First-principles data

1. NbAl₆ in C2/m, +1.6% [001] uniaxial strain: r2SCAN+SOC density of states within about 0.2 eV of the Fermi level 0.449 states/eV per atom
2. IrNi₃Cu₄ in I4/mmm, pressurized to 15 GPa: PBEsol density of states within about 0.2 eV of the Fermi level 1.329 states/eV per atom, spin polarisation near the Fermi level -36.66 %, largest spin moment on one atom 0.402 μB
3. Fe₂Pd₅Ni₃ in C2/m: EAM (force field) shear modulus (Hill average) 45.64 GPa, Young's modulus (Hill average) 125.5 GPa, Poisson's ratio (Hill average) 0.375, longitudinal speed of sound in a polycrystal 4.705 km/s, transverse speed of sound in a polycrystal 2.105 km/s, elastic Debye temperature 299.0 K
4. Fe₂YO in Imma, -1.5% [010] uniaxial strain: PBEsol+DMFT calculated band gap 0.00 eV
5. Co2NiCu in P4mm: LDA volume 10.2 Å³/atom
6. Hf₂VTe₆ in C2/m: HSEsol calculated band gap 0.00 eV
7. Mg₄Ge₃Se₅Te₂ in R3m, -1% (0001) biaxial strain: PBEsol calculated band gap 0.53 eV
8. Rb₂KNF₆ in Fm-3m: LDA bulk modulus 55 GPa
9. Ti₅AgIn₄ in P4/mmm: PET-OMat-S (machine-learned potential) bulk modulus 94 GPa
10. Na2CuSbS4 in Amm2, -3% biaxial strain in the (001) plane: r2SCAN (remark: doubtful) density of states within about 0.2 eV of the Fermi level 0.616 states/eV per atom, energy relative to the unstrained cell 6.570 meV/atom
11. Ba₃MnBi₂O₉ in P-3m1: TM calculated band gap 0.00 eV
12. Na2H4InO4Br in P4/nmm, on the lattice of Na2H4InO4Cl: DD-RSH-CAM calculated band gap 6.98 eV